Computed values

With DFT (PBEsol), we obtain for Te on C's site in C [Fd-3m] (charge +1, 1 unpaired electron) (remark: from a small supercell, whose images affect the defect strongly) a Te self-force constant along the softest principal axis of 44.2 eV/Å², an intermediate principal on-site spring constant k_mid of tellurium of 54.9 eV/Å² and a largest eigenvalue of the on-site force-constant matrix of Te of 56.3 eV/Å².